DFT results

cubic As1 Au1 Ca2 [Fm-3m]; DFT (r2SCAN); bulk modulus: 56 GPa
tetragonal Al5 Ni2 Ti1 [I4/mmm]; DFT (r2SCAN); bulk modulus: 136 GPa
monoclinic Ag1 Co1 O6 Te1 [Cc]; r2SCAN+U; bulk modulus: 116 GPa
tetragonal Ru1 S1 [P4/nmm]; r2SCAN+rVV10; bulk modulus: 67 GPa